First-principles data

When chromium diselenide (CrSe2) in P63/mmc is calculated with r2SCAN+rVV10, the Bader partial charge averaged over Cr sites is 1.13 e and the Bader partial charge averaged over Se sites is -0.57 e.
We ran r²SCAN on Sc6Ge2TeS3 in C2/m and found that its interband part of Im ε(ω) at a photon energy of 0.5 eV is 5.0, its interband part of Im ε(ω) at a photon energy of 0.75 eV is 14, its interband part of Im ε(ω) at a photon energy of 1 eV is 13, its interband part of Im ε(ω) at a photon energy of 1.25 eV is 12, its interband part of Im ε(ω) at a photon energy of 1.5 eV is 12 and its interband part of Im ε(ω) at a photon energy of 2 eV is 12.
When Pd2BiSe3 in P-3m1 is calculated with r²SCAN, the 6s-projected local density of states at the Fermi level per eV per bismuth atom is 0.032, the 6p-projected local density of states at the Fermi level per eV per bismuth atom is 0.61, the 4d-projected local density of states at the Fermi level per eV per palladium atom is 0.42 and the 4p-projected local density of states at the Fermi level per eV per selenium atom is 0.34.
We ran r2SCAN+rVV10 on PN4H8Cl in Pbcn and found that its energy above hull (E_hull) is 17 meV atom⁻¹, its cohesive energy (E_coh) is 3.60 eV per atom and its ρ is 1.59 g cm⁻³.